Simulation summary

1. Co2PtCu4 (P1): EAM (force field) mean atomic volume 11.6 Å³ per atom
2. Pt3Pd7 (P-1), Cu substituting for Pd (site 1 of 4), 1 in 21: HSE (remark: doubtful: it includes the strain energy of another functional's geometry) substitution energy -0.55 eV
3. MgSc6Cu5 (Cmmm): MACE-MPA-0 (machine-learned potential) ΔEf -0.21 eV per atom
4. TiVO4 (C222_1, No. 20): SevenNet-0 (machine-learned potential) mean atomic volume 11.6 Å³ per atom
5. In4Al2PAs5 (P3m1, No. 156), neutral As monovacancy (site 2 of 5), 36 atoms per supercell: r²SCAN largest atomic spin magnetic moment 0.075 Bohr magnetons
6. RbAgZnS2 (Cmme, No. 67): AM05 (remark: doubtful: it includes the strain energy of another functional's geometry) ΔEf -0.69 eV per atom
7. MnPd2Ga (P4/mmm, No. 123), neutral Pd antisite on the Ga site, 32 atoms per supercell, pure elements as reference: MACE-MPA-0 (machine-learned potential) E_f 0.20 eV
8. YSc6GaN8 (Pmm2, No. 25), substitutional P impurity at the N site (site 4 of 8), 1 of 16 replaced: GGA-PBEsol substitution energy 3.44 eV